crystal; symmetry; functional; band center of the strongest IR absorption [cm-1]; IR intensity of the most intense mode [km/mol]; sum of infrared (IR) band intensities [km/mol]; max. polar LO freq. [cm-1]
BiYO3; C2/c; r2SCAN; 399; 598; 4226; 614